Simulation summary

crystal	case	functional	remark	result
substitutional P on a Si site at the tetragonal MoSi2(110)/bilayer-graphene coincidence interface	most stable solute position, coverage one atom per 0.71 nm², 4:13 matching of surface cells, rotation 13.9°, graphene strain 2.1% and 1.8%	r2SCAN+rVV10	an idealized interface, with no sites tried inside the graphene	nearest Mo neighbor distance of the P solute 2.53 Å; nearest Si neighbor distance of the P solute 2.56 Å; Bader charge of the phosphorus solute -0.71 e; V_Vor(P solute) 16.2 Å3
P-doped Mo(110)/bilayer graphene coincidence interface	most stable solute position, coverage one atom per 1.12 nm², 16:22 matching of surface cells, rotation 6.2°, graphene strain -0.1% and -2.6%	r2SCAN+rVV10	an idealized interface, with no sites tried inside the graphene	nearest Mo neighbor distance of the P solute 2.54 Å; nearest C neighbor distance of the P solute 3.33 Å; Bader charge of the phosphorus solute -0.99 e; Hirshfeld magnetic moment of the phosphorus solute 0.00 μB; V_Vor(P solute) 16.4 Å3